Calculations on Li4Nb3Mn3Te2O16 (Cm) (-2.4% uniaxial strain along [010]) with DFT (r2SCAN) (remark: not the ground state) yield a lattice constant a of 11.04 Å, a unit-cell edge length b of 5.883 Å, a c of 10.53 Å, a crystallographic density Dx of 4.772 g/cc, a mean nearest-neighbour distance of 1.935 Å and a shortest Mn–neighbor distance in the first coordination shell of 2.056 Å.